{"formula": "alpha-GeTe", "sg": "R3m", "case": "-2% biaxial strain in the (0001) plane", "xc": "WC", "remark": "doubtful: the gap is so narrow that the bands may be crossed or inverted", "theoretical band gap [eV]": 0.1, "measured": "unstrained GeTe (R3m): optical gap = 0.5 eV"}
{"formula": "CaMgS2", "sg": "No. 123", "xc": "DFT-PBEsol", "theoretical band gap [eV]": 2.1}
{"formula": "boron nitride", "sg": "No. 216", "xc": "HSE06@PBE", "theoretical band gap [eV]": 5.9, "measured": "band gap = 6.17 eV (zincblende)"}
{"formula": "galena (lead monosulfide)", "case": "+1.2% equibiaxial strain in (001)", "xc": "B3LYP", "theoretical band gap [eV]": 1.5, "measured": "unstrained PbS (NaCl type, Fm-3m): band gap = 0.42 eV"}
{"formula": "zinc-blende aluminum monophosphide", "case": "P = 6 GPa", "xc": "PBE+D3", "theoretical band gap [eV]": 1.5, "measured": "AlP (zincblende, F-43m) at ambient pressure: band gap = 2.45 eV (298 K, indirect)"}
{"formula": "rock-salt lead monoselenide", "sg": "No. 225", "case": "+2.4% axial strain in the [001] direction", "xc": "GW (G0W0@PBEsol)", "theoretical band gap [eV]": 0.6, "measured": "unstrained PbSe (Fm-3m): band gap = 0.27 eV (approximate)"}
{"formula": "GaBP2", "sg": "No. 156", "xc": "HSE06@PBE", "theoretical band gap [eV]": 1.0}
{"formula": "MoV2", "sg": "No. 227", "case": "at the lattice parameters of TaV2", "xc": "DFT-PBE", "theoretical band gap [eV]": 0.0}
{"formula": "Ca3NSb", "sg": "Pm-3m", "case": "+3.6% uniaxial strain along [001], other dimensions held", "xc": "DFT-HSE06", "theoretical band gap [eV]": 1.1}
{"formula": "fluorite-type barium dichloride", "xc": "HSE06@PBE", "theoretical band gap [eV]": 6.9}
{"formula": "fcc platinum", "case": "P = 3 GPa", "xc": "DFT-PBEsol", "theoretical band gap [eV]": 0.0, "measured": "Pt (Fm-3m) at ambient pressure: band gap = 0 eV (a metal, no gap)"}
{"formula": "Ta3VC2", "sg": "P3m1", "xc": "RPBE", "theoretical band gap [eV]": 0.0}